First-principles data

Task: estimate the PBEsol result for PdPt2AsTe (P21/m).
Answer: computed energy band gap 0.00 eV

Task: estimate the mBJ result for scheelite-type BaWO4 (I41/a).
Answer: computed E_g^dir 5.801 eV

Q: What does r2SCAN give for LaAuO2 (P2/c)?
A: The crystal density is 8.371 g/cm^3, the mean nearest-neighbor separation is 2.223 Å, the a is 3.936 Å, the lattice constant b is 8.391 Å, the c-axis lattice parameter is 5.845 Å and the angle between the a and c axes of the conventional cell is 130.9 degrees.

Task: estimate the HSE12s result for Nb₃B₄ (Immm, no. 71).
Answer: mean density of states in a window of roughly ±0.2 eV centred on E_F 0.257 states/eV per atom